According to rev-vdW-DF2, (CH₃)₂NNH₂* decomposition into N(CH₃)₂* and NH₂* on the Ru(0001) surface carrying 2.5 acac groups per nm² (1.59 nm² cell, acac: acetylacetonate) (remark: this method missed its lab check on clean surfaces' barriers) has an activation energy from the adsorbed reactant of 0.42 eV.
According to rev-vdW-DF2, the dissociation of adsorbed H₂O₂ into adsorbed OOH and H on CO-precovered Rh(111) (9.9 CO per nm²) (1.01 nm² cell) (remark: this method missed its lab check on clean surfaces' barriers) has an activation energy from the adsorbed reactant of 1.00 eV and an ETS − E(gas-phase reactant) of 0.31 eV.
At the rev-vdW-DF2 level, the reaction Al(acac)Cl2* → Al(acac)Cl* + Cl* on Al-terminated Ni2Al3(10-11) (acac: acetylacetonate) (remark: this method missed its lab check) shows an activation energy from the adsorbed reactant of 0.10 eV and an ETS − E(gas-phase reactant) of -2.74 eV.
At the RPBE//rev-vdW-DF2 level, the reaction CH3OH* → CH3* + OH* on Ir(100) shows an activation energy from the adsorbed reactant of 1.69 eV and an ETS − E(gas-phase reactant) of 1.56 eV.
At the optB88-vdW//rev-vdW-DF2 level, the reaction Co(tmeda)Cl2* → Co(CH3N(CH2)CH2CH2N(CH3)CH3)Cl2* + H* on Co/Si-terminated CoSi(100) precovered with 2.6 N(CH3)2 per nm² (1.56 nm² cell, tmeda: tetramethylethylenediamine) (remark: the same calculation in rev-vdW-DF2 missed its lab check on clean surfaces' barriers; an adsorbed state may be short-lived; the barrier may be far too high, as the path may not begin at the reactant's lowest pose) shows an activation energy from the adsorbed reactant of 1.64 eV.
According to RPBE//rev-vdW-DF2, *CHCHCC → *CCHCC + *H on the Al/Ru-terminated RuAl(110) facet has an activation energy from the adsorbed reactant of 0.85 eV.
According to RPBE//rev-vdW-DF2, the splitting of SiClN(CH₃)₂* into N(CH₃)₂* and SiCl* on the scandium/silicon-terminated (010) face of ScSi (c the shortest axis, b the longest) (remark: further bonds break past the saddle) has an activation energy from the adsorbed reactant of 0.54 eV.
At the r²SCAN+rVV10//rev-vdW-DF2 level, AlI₃(a) → AlI₂(a) + I(a) on Al-terminated Al₃Ta(110) predosed to a coverage of 17.9 Ta atoms/nm² (1.4 nm² cell) (remark: the same calculation in rev-vdW-DF2 missed its lab check on clean surfaces' barriers; an adsorbed state may be short-lived; it may split as it lands; further bonds break past the saddle) shows an activation energy from the adsorbed reactant of 0.04 eV.
According to RPBE//rev-vdW-DF2, the reaction Mo(CH2CHCH2)Cp(CO)2* → Mo(cyclo[CCHCHCHCH])(CH2CHCH2)(CO)2* + H* on Mo(321) precovered with 6.6 CO per nm² (1.67 nm² cell) (remark: an adsorbate's ring lies on the surface, and has nearly left its metal; the barrier may be far too high, as the path may not begin at the reactant's lowest pose; the barrier may be too low, as DFT didn't follow the whole path) has an activation energy from the adsorbed reactant of 1.45 eV.
At the r²SCAN+rVV10//rev-vdW-DF2 level, the reaction CH3CHNCH3* → CH3CNCH3* + H* on Al-terminated NiAl(100) (remark: the same calculation in rev-vdW-DF2 missed its lab check) shows an activation energy from the adsorbed reactant of 0.55 eV and an ETS − E(gas-phase reactant) of -2.10 eV.
According to rev-vdW-DF2, the decomposition of adsorbed Si₂Cl₆ to adsorbed SiCl₂SiCl₃ and adsorbed Cl on silicon-terminated C54 TiSi₂(111) with 13.2 preadsorbed fluorine atoms per square nanometer (1.36 nm² cell) (remark: this method missed its lab check on clean surfaces' barriers; the surface itself rearranges; the layer rearranges into a lower form than its reference; the layer has a lower arrangement that the search missed; counts from the reactant's rearranged layer; the top may be too high, as its layer is in a higher form than the reactant's; the search may have missed a lower arrangement of the layer; may include a further rebuilding of the surface; the layer is metastable; the barrier may be too low, as DFT didn't follow the whole path) has an activation energy from the adsorbed reactant of 1.27 eV.
According to RPBE//rev-vdW-DF2, the decomposition of surface-bound CH₃CH₂I to surface-bound C₂H₅ and iodine adatom on Pt(111) (remark: further bonds break past the saddle) has an activation energy from the adsorbed reactant of 0.34 eV and an ETS − E(gas-phase reactant) of 0.19 eV.
At the r²SCAN+rVV10//rev-vdW-DF2 level, the reaction iPr-amd* → CH3CH(CH3)NC(CH3)N* + CH3CHCH3* on Al/Cu-terminated θ-CuAl2(101) (iPr-amd: N,N'-diisopropylacetamidinate) (remark: the same calculation in rev-vdW-DF2 missed its lab check) shows an activation energy from the adsorbed reactant of 1.75 eV.
According to optB88-vdW//rev-vdW-DF2, MoCl₅(ads) → MoCl₄(ads) + Cl(ads) on Si-terminated Mo₃Si(110), N(CH₃)₂-precovered at 3.0 nm⁻² (1.35 nm² cell) (remark: the same calculation in rev-vdW-DF2 missed its lab check on clean surfaces' barriers; the layer rearranges into a higher form than its reference, and a lower one may exist) has an activation energy from the adsorbed reactant of 0.17 eV, an ETS − E(gas-phase reactant) of -3.01 eV and a change in transition-state energy from the clean surface, with both energies relative to the gas of 0.48 eV.
According to RPBE//rev-vdW-DF2, the Si₃H₈* → SiH₃SiH₂SiH₂* + H* elementary reaction on Si-terminated IrSi ((011) facet, axes b < a < c) with an Cl precoverage of 8.9 per nm² (1.57 nm² cell) (remark: the saddle has no imaginary mode on a rigid slab; DFT didn't follow the whole path; the reactant is unbound in this method, so this means little) has an activation energy from the adsorbed reactant of 1.16 eV.
At the r²SCAN+rVV10//rev-vdW-DF2 level, SiIOCH₃* ⟶ SiOCH₃* + I* on the Si-terminated ZrSi₂(021) surface (c < a < b) (remark: the same calculation in rev-vdW-DF2 missed its lab check) shows an activation energy from the adsorbed reactant of 0.27 eV.